First-principles data

With r²SCAN molecular dynamics, we obtain for one impact of a neutral 5 eV F atom on initially clean Si(100)-p(2×2) buckled-dimer surface with F at a coverage of 13.5 × 10¹⁴ cm⁻² (incident along the normal, aimed at a point 0.1 Å from the highest Si atom, on a line that passes 1.30 Å from F 0.8 Å above the top and 1.50 Å from F 0.6 Å above the top, slab at 0 K, depths below the host's highest atom, negative above it) (remark: one trajectory, not a mean) a distance from the projectile to its nearest atom (at 1.2 fs) of 2.86 Å, a distance from the projectile to its nearest atom (at 9.8 fs) of 2.33 Å, a distance from the projectile to its nearest atom (at 18.3 fs) of 1.90 Å, a distance from the projectile to its nearest atom (at 28.9 fs) of 1.33 Å, a distance from the projectile to its nearest atom (at 30.4 fs) of 1.31 Å and a distance from the projectile to its nearest atom (at 41.3 fs) of 1.95 Å.
With HSE, we obtain for tungsten at an interstitial site (W(i)) in baddeleyite-type HfO2 (net spin 0 μB at charge 0 and 1 μB at charge -1) (remark: the spin is unsure) a mass-weighted displacement ΔQ between the charge states (0/-1) of 6.16 amu^½ Å and a largest displacement of an atom between the charge states (0/-1) of 0.47 Å.
Calculations on the reaction Te-O + NH3 → Te-NH2 + H-O of one molecule with one Te-O bond in a-TeO2 (at one 1.99 Å bond picked as typical, with the attacked Te bonded to 4 O, and the leaving O to 2 Te at an angle of 126° to the bond) with rev-vdW-DF2 on r²SCAN+rVV10 geometries (remark: the same calculation in r2SCAN+rVV10 missed its lab check on reaction energies; a learned potential made the glass; other bonds change too) yield a reaction energy (from the free gas and the empty glass, negative if favourable) of 0.90 eV.
With r²SCAN, we obtain for Zr segregated to the coincidence interface between Cu(111) and Al-terminated wurtzite AlN(0001) (one solute atom per 0.72 nm², matched at 13:9 surface cells, rotated by 13.9°, AlN strained by -2.2% and -2.2%) (remark: not checked against measurements; an idealized interface, with no sites tried inside the AlN) a segregation energy from a substitutional site in bulk Cu (negative if bound) (most stable site) of -0.48 eV.
With PBE0-D3(BJ)//ωB97X-D3(BJ), we obtain for gaseous SeCl(NEt2) (name: chloro(diethylamido)selenium) (remark: not checked against measurements; an electronic state is unsure) an anion vertical detachment energy (the anion is in loosely held pieces) of 3.96 eV.
With r²SCAN, we obtain for a Zn atom (bonded to 4 O; 3.97 Å from the defect) at interstitial H (charge -1; as H on metal; nearest metals Ga at 1.6 Å, Zn at 1.8 Å, Zn at 3.0 Å, Ga at 3.4 Å and Ga at 3.4 Å) in gallium zinc oxide (amorphous, 2 Ga per 1 Zn) (remark: such values missed their lab check; a learned potential made the glass; usually not the lowest form at this charge) a quadrupole coupling C_Q of ⁶⁷Zn of 18.0 MHz and a field-gradient asymmetry η of 0.37.
With DD-PBE0, we obtain for F on O's site in amorphous In-Ga oxide (In:Ga = 2:1) (at an O site originally bonded to Ga at 1.87 Å, Ga at 1.89 Å, In at 2.41 Å, In at 2.47 Å) (remark: a learned potential made the glass; not checked against measurements; one site in one model; one of its charges may have a lower form; includes a lasting rearrangement of the glass) a transition level below conduction band (+1/-1) of -0.20 eV.
Calculations on P on In's site in zinc-blende InP in F-43m (net spin 1 μB at charge +1 and 0 μB at charge 0, in a metastable form at charge 0) with DD-r²SCAN (remark: such barriers missed their lab check, and real ones can be far lower) yield a classical capture barrier from the configuration-coordinate curves (electron capture at charge +1) of 0.02 eV, a Marcus capture barrier (electron capture at charge +1) of 0.01 eV, a classical capture barrier from the configuration-coordinate curves (hole capture at charge 0) of 1.54 eV and a Marcus capture barrier (hole capture at charge 0) of 1.09 eV.
With PBEsol on HSE06 geometries, we obtain for a magnesium–tin defect pair (MgGa–SnGa) in beta-Ga2O3 (charge +1, spin 1/2, on the Ga site with 6 O at a mean 2.00 Å and the Ga site with 6 O at a mean 2.00 Å, about C1 symmetry, nucleus: Ga with 6 O at 1.93 to 2.09 Å, 2.09 Å from the atom with the most spin) a quadrupole coupling eQVzz/h of ⁶⁹Ga of 13.0 MHz and a net spin on the atom (in its Voronoi cell) of -0.005 electrons.
With PBEsol on r²SCAN geometries, we obtain for rhenium diffusing by the vacancy mechanism in IrO2 in No. 136 (on Ir's site, paired with a vacancy of Ir) (remark: not checked against measurements; a lower path may be missing; activation energies built on it missed their lab check) a migration barrier (in all three dimensions) of 5.52 eV and a top of the highest hop in which the guest moves (above the lowest guest-vacancy pair) of 5.27 eV.
With ωB97X-V, we obtain for an intermediate in the gas-phase ligand-exchange reaction Co(CH2CHCH2)(CO)3 + AlH(CH3)2 → CoH(CO)3 + Al(CH2CHCH2)(CH3)2 (singlet, with both the old and the new bonds, off the path) a Co-Al distance (additional bond between the two reactants) of 2.54 Å, a Co-Al Mayer bond order (additional bond between the two reactants) of 0.43 and a total Hirshfeld charge on the first reactant's atoms of 0.07 e.
Calculations on an O atom (bonded to 2 In and 1 Ga; 2.87 Å from the defect) at an O vacancy with two H 3.5 and 4.1 Å away (charge 0; as two H on metals; the missing O was bonded to 1 In and 2 Ga; the metals nearest to the vacant site are Ga at 2.0 Å, In at 2.0 Å, Ga at 2.3 Å, In at 3.0 Å and In at 3.5 Å) in indium gallium oxide (amorphous, 1 In per 2 Ga) with LAK on r²SCAN geometries (remark: such values missed their lab check; a learned potential made the glass) yield a quadrupole coupling C_Q of ¹⁷O of 5.10 MHz.